Computed values

compound; space group; method; result
RbSr2US5; Immm; r²SCAN+rVV10; hole effective mass along the b axis 42 m_0
KBaMnO₄; Pnma, orthorhombic; r²SCAN+U; "modulus of rigidity 23.4 GPa; Young's modulus (Y) 61.4 GPa; Poisson's ratio σ 0.31; calculated density 4.23 g/cm^3; bulk modulus 53.8 GPa; universal anisotropy index A^U 0.61"
Li2Ca2Si2O7; P6122; HSE06 hybrid DFT; computed band-gap energy 6.61 eV
SrMgZn2Ga2; P-3m1; r2SCAN meta-GGA; "3d orbital population per Zn atom (occupied states) 10; occupied Zn 3d band center relative to the Fermi level -7.65 eV; 4s orbital population per Ga atom (occupied states) 1.6; occupied Ga 4s band center relative to the Fermi level -6.46 eV; 4p orbital population per Ga atom (occupied states) 3.4; occupied Ga 4p band center relative to the Fermi level -2.40 eV"
K₂Th₂PuTe₆; C2/m, monoclinic; r²SCAN+rVV10; formation enthalpy -1.43 eV per atom
CaCuGe3; C2/m; r2SCAN meta-GGA; volume 19.2 Å3/atom
alpha-SnO; -; r²SCAN+rVV10; DOS at E_F 0.018 per eV per atom
CaAu₂SiTe₄; I222, orthorhombic; r²SCAN+rVV10; "mean Bader effective charge Q_B of Ca 1.51 e; mean Bader effective charge Q_B of Au -0.24 e; mean Bader effective charge Q_B of Si 0.79 e; mean Bader effective charge Q_B of Te -0.46 e"